Simulation summary

In₅NP₂As₂ (R3m), 4 GPa by PBEsol -> lowest optical phonon at the zone centre (negative if imaginary) 26.12 cm⁻¹
Sn₃Si₇ (I4̄m2), +3% [110] uniaxial strain, lateral dimensions fixed by r2SCAN -> lowest optical phonon at the zone centre (negative if imaginary) 42.27 cm⁻¹
AlFBrI (R3m), with the lattice vectors of ScFBrI by HSE06+D3 -> lowest optical phonon at the zone centre (negative if imaginary) -222.4 cm⁻¹
Nb5Mo3 (P4/mmm), at 4.5 GPa by PET-OMat-S (machine-learned potential) -> lowest optical phonon at the zone centre (negative if imaginary) 52.11 cm⁻¹
KCuS (Cmcm) by PBEsol -> lowest optical phonon at the zone centre (negative if imaginary) 62.46 cm⁻¹, mean lattice thermal conductivity at 300 K 4.811 W/(m K), lattice thermal conductivity across the c axis at 300 K 6.111 W/(m K), lattice thermal conductivity along the c axis at 300 K 2.210 W/(m K), mean lattice thermal conductivity at 300 K with a single isotope of each element 4.950 W/(m K)
Ti₂Sn₃S₇Se₃ (P3m1), -1.5% [112̄0] uniaxial strain by PET-OMAD-S+D3(BJ) (machine-learned potential) -> lowest optical phonon at the zone centre (negative if imaginary) 20.25 cm⁻¹
Mg3GaO (Pm-3m) by SevenNet-l3i5 (machine-learned potential) -> lowest optical phonon at the zone centre (negative if imaginary) 168.1 cm⁻¹
MgAsO₃ (R3̄) by SevenNet-0 (machine-learned potential) -> lowest optical phonon at the zone centre (negative if imaginary) -217.7 cm⁻¹
InBiTe₂ (R3̄m) by HSE06 -> lowest optical phonon at the zone centre (negative if imaginary) 36.27 cm⁻¹
orthorhombic NiSi (Pnma), ε_biax = +2% in the (100) plane by r2SCAN -> lowest optical phonon at the zone centre (negative if imaginary) 148.6 cm⁻¹
TiNbZn₂ (P4/mmm) by PBEsol -> lowest optical phonon at the zone centre (negative if imaginary) 151.8 cm⁻¹, resistivity from phonons at 300 K (in the basal plane) 15.63 μΩ cm, resistivity from phonons at 300 K (along c) 28.28 μΩ cm, electron-phonon coupling constant λ 0.379, electrons' mean free path at 300 K 6.565 nm
ZnTa₂N₄ (Fd3̄m) by r2SCAN+D3(BJ)-ATM -> lowest optical phonon at the zone centre (negative if imaginary) -148.4 cm⁻¹, birefringence (extraordinary less ordinary index) 0.000